| crystal | symmetry | system | theory | ¹¹⁵In nuclear quadrupole coupling constant [MHz] | η_EFG | site spin magnetisation (Voronoi-cell integration) [electrons] | local s-channel spin population (PAW-sphere projection) [electrons] | PAW-sphere p spin population of the atom [electrons] | d contribution to the site's PAW-sphere spin magnetisation [electrons] |
|---|---|---|---|---|---|---|---|---|---|
| bixbyite In2O3 | Ia-3 | C on O's site next to Sn on In's site, charge 0, spin 1/2, on the In site with 6 O at a mean 2.18 Å, about C1 symmetry, nucleus: In with 5 O at 2.12 to 2.29 Å and 1 C at 2.40 Å, 2.4 Å from the atom with the most spin | HSE06 | 148 | 0.66 | 0.066 | 0.018 | 0.029 | 0.019 |